Computed values

* Mo(PhEt)2 adsorbed on Mo(110), PhEt: ethylbenzene: detailed balance with unit sticking on optB88-vdW//rev-vdW-DF2 (remark: the same calculation in rev-vdW-DF2 missed its lab check on binding energies) log10 k_des(200 °C) in s⁻¹ -4.5, log10 k_des(300 °C) in s⁻¹ -0.5, log10 k_des(400 °C) in s⁻¹ 2.2